compound, space group, case, theory, remark, theoretical strength in shear τth (first local maximum of the Cauchy stress) [GPa], engineering shear strain γm corresponding to the stress maximum [%], relative change in theoretical shear strength compared with the undoped material [%]
Si, Fd-3m, "ordered alloy with As on 1 of 32 Si sites, neutral Si31As cell of symmetry I-43m, in shear on (111) along [11-2], other stresses relaxed", DFT-PBEsol, not checked against measurements; earlier instabilities weren't tested, 6.42, 25.9, -4.2